{"formula": "Hf3ZrS8", "sg": "C2/m", "case": "ε_[001] = +1%, uniaxial", "xc": "PBE+D3(BJ)", "d_max from Hf to its first coordination shell [Å]": 2.546, "average transverse strain [%]": -0.171}
{"formula": "HfGeSi2O8", "sg": "Imm2", "xc": "GGA-PBEsol", "d_max from Hf to its first coordination shell [Å]": 2.041}
{"formula": "GeHfO4", "sg": "Cmmm", "case": "-0.8% uniaxial strain along [001]", "xc": "GGA-PBE", "d_max from Hf to its first coordination shell [Å]": 2.125, "average transverse strain [%]": 0.249}
{"formula": "HfNBr", "sg": "Pmmn", "case": "at 8 GPa", "xc": "PBE+D3(BJ)", "d_max from Hf to its first coordination shell [Å]": 2.111, "volumetric change [%]": -13.03}
{"formula": "HfTa3Si4", "sg": "Pmmm", "case": "at 10 GPa", "xc": "GGA-PBEsol", "d_max from Hf to its first coordination shell [Å]": 2.940, "volumetric change [%]": -5.109}
{"formula": "MgHf2O5", "sg": "Cmcm", "case": "ε_[010] = -1.6%, uniaxial", "xc": "r²SCAN", "d_max from Hf to its first coordination shell [Å]": 2.222, "average transverse strain [%]": 0.487}
{"formula": "Hf2Ti7", "sg": "Amm2", "case": "ε_[100] = +3%, uniaxial", "xc": "LDA", "d_max from Hf to its first coordination shell [Å]": 3.071, "average transverse strain [%]": -0.629}
{"formula": "Hf3Zr2TiN6", "sg": "C2/m", "case": "+1.2% uniaxial strain along [001]", "xc": "r²SCAN", "d_max from Hf to its first coordination shell [Å]": 2.308, "average transverse strain [%]": -0.316}
{"formula": "TiHf2NbO8", "sg": "Pmmm", "case": "+1.2% biaxial strain in the (100) plane", "xc": "GGA-PBEsol", "d_max from Hf to its first coordination shell [Å]": 2.082, "strain perpendicular to the (100) plane [%]": -0.854}
{"formula": "HfTi3Si3Ge", "sg": "Pm", "case": "+0.8% biaxial strain parallel to (010)", "xc": "GGA-PBEsol", "d_max from Hf to its first coordination shell [Å]": 2.934, "strain perpendicular to the (010) plane [%]": -0.619}
{"formula": "HfZr2O6", "sg": "Immm", "xc": "LDA", "d_max from Hf to its first coordination shell [Å]": 2.165}
{"formula": "Hf2Zr3Ti3Si8", "sg": "Pmm2", "case": "at 3 GPa", "xc": "r²SCAN", "d_max from Hf to its first coordination shell [Å]": 3.279, "volumetric change [%]": -2.461}